Computed values

HSE06 on r2SCAN geometries predicts that an O atom (neighbours In at 2.09 Å (which has 4 O), Zn at 2.13 Å (5 O), In at 2.14 Å (4 O), Zn at 2.15 Å (4 O); 3.6 Å from the defect) at an O vacancy (charge +1; the missing O was bonded to 1 In, 1 Ga and 1 Zn; nearest metals In at 1.8 Å, Zn at 2.1 Å, Ga at 2.8 Å, In at 3.0 Å and Ga at 3.3 Å) in low-density amorphous InGaZnO4 (5.24 g/cm³) (remark: not checked against measurements; a learned potential made the glass; this form is never the stable one in HSE06) has a ¹⁷O isotropic hfcc of -58.9 MHz, an oxygen-17 principal hyperfine parameter A of smallest magnitude of -48.0 MHz, a ¹⁷O hyperfine principal value (intermediate in magnitude) of -48.4 MHz and a principal value of A(¹⁷O) with the largest magnitude of -80.1 MHz.